SnS2 [#141], Ge dopant on a S site, sublattice concentration 1/16 / vdW-DF-cx (remark: doubtful: it includes the strain energy of another functional's geometry) / substitutional energy 2.6 eV
AgTl2AsSe4 [#1], Pb dopant on an Ag site, sublattice concentration 1/4 / DFT (r2SCAN) / substitutional energy 0.0 eV
InAl2N2P [#8], O dopant on a N site (site 3 of 4), sublattice concentration 1/12 / r2SCAN+D3(BJ) / substitutional energy -1.2 eV
MgSc3Au2 [#26], In dopant on a Mg site, sublattice concentration 1/4 / DFT (PBEsol) / substitutional energy -0.2 eV